DFT results

At the MACE-MPA-0 (machine-learned potential) level, SnSr<sub>4</sub>Te<sub>5</sub> (I4/mmm, #139) shows an atomic volume of 37 Å³ per atom.